HfTiSi4 (C2/m); rev-vdW-DF2; density of states N(E) averaged over approximately EF ± 0.4 eV: 0.274 states/eV per atom
SiSn (P3m1), Al substituting for Si (site 2 of 4), 25% Al; BLYP; density of states N(E) averaged over approximately EF ± 0.4 eV: 0.245 states/eV per atom
WMo2VS8 (Pmm2), As replacing S (next to 1 Mo and 2 W), 12.5% As; r²SCAN+rVV10 (remark: doubtful); density of states N(E) averaged over approximately EF ± 0.4 eV: 0.458 states/eV per atom
SnWTe4 (P-6m2), Sb replacing Te (next to 3 W), 25% Sb; rev-vdW-DF2; density of states N(E) averaged over approximately EF ± 0.4 eV: 0.733 states/eV per atom
Ca2Pd3Ge (R-3m), Zr replacing Ca, 25% Zr; vdW-DF-C09; density of states N(E) averaged over approximately EF ± 0.4 eV: 0.531 states/eV per atom
WSiC2 (P3m1); WC; density of states N(E) averaged over approximately EF ± 0.4 eV: 0.389 states/eV per atom
zinc-blende Sn0.5Ge0.5; LAK; density of states N(E) averaged over approximately EF ± 0.4 eV: 0.035 states/eV per atom
TiMoS2Te2 (P-6m2); LDA (remark: doubtful); density of states N(E) averaged over approximately EF ± 0.4 eV: 0.585 states/eV per atom
V3S4 (P63/m), neutral S vacancy (6-fold site), 28-atom cell; PW91; density of states N(E) averaged over approximately EF ± 0.4 eV: 0.612 states/eV per atom
Pt2CuAl (P4/mmm), Ag replacing Cu, 25% Ag; PBE; density of states N(E) averaged over approximately EF ± 0.4 eV: 0.220 states/eV per atom
MoSi4C5 (P3m1), neutral C vacancy (site 5 of 5), 40-atom cell; LAK (remark: doubtful: the average over energy may be far from the value at the Fermi level itself, and can even change the other way); density of states N(E) averaged over approximately EF ± 0.4 eV: 0.229 states/eV per atom
C15 CaAl2 (Fd-3m), neutral O interstitial, 24-atom cell; PBE; density of states N(E) averaged over approximately EF ± 0.4 eV: 0.470 states/eV per atom
C11b Cr2Al (I4/mmm), Si substituting for Al, 11.1% Si; PBE; density of states N(E) averaged over approximately EF ± 0.4 eV: 0.752 states/eV per atom
BaFe2Al9 (P6/mmm); PBEsol (remark: doubtful); density of states N(E) averaged over approximately EF ± 0.4 eV: 0.525 states/eV per atom
CoNiSi4 (P4/mmm); revPBE; density of states N(E) averaged over approximately EF ± 0.4 eV: 0.192 states/eV per atom
Li2Mg4GaAg (P4/mmm); PBE+D3(BJ); density of states N(E) averaged over approximately EF ± 0.4 eV: 0.250 states/eV per atom
PtAs (P6_3/mmc), Ge replacing As, 6.25% Ge; r²SCAN+rVV10; density of states N(E) averaged over approximately EF ± 0.4 eV: 0.480 states/eV per atom
silicon carbide (Cm), Ga replacing Si (site 5 of 5), 1 in 15; r2SCAN; density of states N(E) averaged over approximately EF ± 0.4 eV: 0.053 states/eV per atom
fcc platinum; PBE (remark: doubtful); density of states N(E) averaged over approximately EF ± 0.4 eV: 1.507 states/eV per atom
MoAl12 (Im-3), neutral native Al interstitial, 26-atom cell; LDA; density of states N(E) averaged over approximately EF ± 0.4 eV: 0.300 states/eV per atom
TaW2MoSe8 (P3m1), Bi replacing W (site 2 of 2), 12.5% Bi; LDA; density of states N(E) averaged over approximately EF ± 0.4 eV: 0.319 states/eV per atom
face-centered cubic nickel, Zn on a lattice site, 1 in 27; r2SCAN; density of states N(E) averaged over approximately EF ± 0.4 eV: 1.149 states/eV per atom; spin polarisation near the Fermi level: -71.39 %; maximum spin magnetic moment on a single atom: 0.770 μ_B
Nb3Mo3C5N (P31m), Bi replacing Nb, 16.7% Bi; LDA (remark: doubtful: the result may owe much to the strain of another method's geometry); density of states N(E) averaged over approximately EF ± 0.4 eV: 0.478 states/eV per atom
HfZr2N3 (P-3m1), Nb replacing Zr (site 2 of 3), 25% Nb; LDA; density of states N(E) averaged over approximately EF ± 0.4 eV: 0.326 states/eV per atom
Hf3S2Se3Te (P3m1), P replacing S (site 2 of 2), 1 in 8; PBE+D3(BJ) (remark: doubtful: the average over energy may be far from the value at the Fermi level itself, and can even change the other way); density of states N(E) averaged over approximately EF ± 0.4 eV: 0.182 states/eV per atom
FeCoPdNi (Pmmm); optB86b-vdW; density of states N(E) averaged over approximately EF ± 0.4 eV: 0.843 states/eV per atom; spin polarisation near the Fermi level: -54.52 %; maximum spin magnetic moment on a single atom: 2.850 μ_B
SnSi4C3Ge2 (P3m1), neutral Ge-site vacancy (4-fold site), 30-atom cell; GFN1-xTB (tight binding); density of states N(E) averaged over approximately EF ± 0.4 eV: 0.171 states/eV per atom
α-ThSi2-type lanthanum disilicide (I4_1/amd); PBEsol; density of states N(E) averaged over approximately EF ± 0.4 eV: 0.500 states/eV per atom
Hf2CSn MAX phase, Zr replacing Hf, 25% Zr; MS2; density of states N(E) averaged over approximately EF ± 0.4 eV: 0.349 states/eV per atom
L10 AgPd (P4/mmm); PW91; density of states N(E) averaged over approximately EF ± 0.4 eV: 0.565 states/eV per atom; largest normal-mode wavenumber at the simulation cell's Brillouin-zone center: 184.9 cm⁻¹
yttrium dialuminide (Fd-3m), neutral Al-site vacancy, 48-atom cell; r2SCAN (remark: doubtful: the average over energy may be far from the value at the Fermi level itself, and can even change the other way); density of states N(E) averaged over approximately EF ± 0.4 eV: 0.504 states/eV per atom
Si5C (P3m1); vdW-DF; density of states N(E) averaged over approximately EF ± 0.4 eV: 0.078 states/eV per atom